Si(110):H (1 H per top Si), etch step H2O2(g) → H2O (near the surface, with no covalent bond to it) + O (on the site's own Si and its neighbour Si), with the surface's Si-Si (the named bond) parted (the first reaction of H2O2 near the Si-Si chain bond of (*Si)(*SiH)SiF2; once the site has reacted with 1 HF), supercell cross-section 1.25 nm² by r2SCAN+rVV10 → scissile O–O bond length in the transition-state geometry 1.64 Å, lower limit of the transition-state imaginary vibrational frequency 301 cm^-1